Task: estimate the TASK result for a Si vacancy near the interface of SiO2 on Si0.75Ge0.25(110) strained to Si (6.7 Å into the Si0.75Ge0.25 from interface 1, at a site bonded to 2 Ge + 2 Si) (remark: one site in one model; one charge is only metastable; the same calculation in HSE06 missed its lab check).
Answer: +1/0 trap level above the Si0.75Ge0.25 valence band edge -0.50 eV and -2/-3 trap level above the Si0.75Ge0.25 valence band edge 1.24 eV

Q: What does r2SCAN give for a Ge vacancy near the interface of HfO2/SiO2 on Si0.75Ge0.25(001) strained to Si (1.7 Å into the Si0.75Ge0.25 from interface 4, the lower (001) face of Si0.75Ge0.25 against SiO2, at a site bonded to 4 Si) (remark: one site in one model; one charge is only metastable; the defect moves or rebonds away from this site; includes a wider rearrangement of the stack; the same calculation in HSE06 missed its lab check)?
A: The +1/0 trap level above the Si0.75Ge0.25 valence band edge is -1.13 eV, the 0/-2 trap level above the Si0.75Ge0.25 valence band edge is 0.96 eV and the -1/-2 trap level above the Si0.75Ge0.25 valence band edge is 0.97 eV.